DFT results

MoN in Pnma, zirconium atom occupying a molybdenum lattice site, rich limits from the elemental reference phases or the onset of spontaneous vacancy formation, neglecting secondary compound phases / RPBE on r²SCAN geometries (remark: not checked against measurements; the perfect host can distort, which makes this less sure) / solution energy of Zr under Mo-rich conditions, relative to bulk Zr: -1.81 eV / solution energy of Zr under N-rich conditions, relative to bulk Zr: -2.25 eV
BAs (F-43m) with S on 1.56% of the As sites (5.7×10²⁰ cm⁻³), periodic array of neutral dopants, at the undoped r2SCAN lattice, no spin-orbit coupling / LAK on r²SCAN geometries (remark: not checked against measurements) / relative band velocity at EF (doped/undoped, with the dopant-array band-folding correction): 0.93 / band-unfolding weight on the Fermi surface: 80 % / relative S weight in the band's Fermi-surface states: 6.8 % / band weight on replaced host atom (undoped, at FS): 0.9 %
single interstitial P atom in a-Mo2C, geometry-optimized from the largest cavities, site average / r2SCAN (remark: a learned potential made the glass) / q_Bader(P) at the lowest-barrier saddle point: -0.72 e / Bader volume of P at the saddle point of the lowest-barrier hop: 14.7 Å³ / local magnetic moment of P at the transition state of the lowest-barrier jump: 0 Bohr magnetons / P nearest-neighbor distance in the transition state of the easiest hop: 2.12 angstrom
CuCl(110) surface, reaction Cu(tfac)* → Cu vacancy + Cu(tfac)(g) (tfac = trifluoroacetylacetonate) at a top Cu atom (originally bonded to 3 Cl), 1.60 nm^2 surface supercell / r²SCAN+rVV10 (remark: not checked against measurements; the whole slab distorted, so it may not be the real surface) / etch product desorption energy: 2.51 eV